Simulation summary

monoclinic Li2HgGeS2Te2 (space group #5) by r²SCAN => mean atomic volume 25.7 Å³/atom
rhombohedral Pb4SnS4Se (space group #166) by MACE-MPA-0 (machine-learned potential) => mean atomic volume 27.4 Å³/atom
monoclinic CuCl3 (space group #12), uniaxially strained by -3.6% along [001] by rVV10 => computed electronic band gap 0.35 eV
HfZr3Ga2 (space group Fmm2) by MACE-MPA-0 (machine-learned potential) => G_VRH 43.48 GPa, Young's modulus (Voigt–Reuss–Hill average) 113.8 GPa, isotropic Poisson ratio (VRH) 0.309, isotropic aggregate V_P 4.394 km/s, polycrystalline transverse sound velocity 2.311 km/s, Θ_D (elastic) 282.9 K
monoclinic NaY2AgSe4 (space group #10), pressure: 4 GPa by r²SCAN => mean atomic volume 23.2 Å³/atom
tetragonal YIn3Sc4Te4 (space group #107) by TM => average DOS within approximately ±0.4 eV of the Fermi level 0.879 states/eV per atom
orthorhombic WHfSi2 (space group #44) by GGA-PBEsol => mean atomic volume 15.8 Å³/atom
tetragonal LaPtGe3 (space group #107) by PET-OMat-S (machine-learned potential) => bulk modulus B_0 91 GPa
tetragonal BaCdPt2Ga (space group #119) by r²SCAN => enthalpy of formation -0.70 eV atom⁻¹
hexagonal Ti6Ga2P (space group #189) by HISS => computed electronic band gap 0.00 eV
Pt2Ge2TeS (space group P21) by r²SCAN => electron effective mass 0.35 m₀
orthorhombic CaLaAuNi (space group #38) by r²SCAN => mean atomic volume 24.6 Å³/atom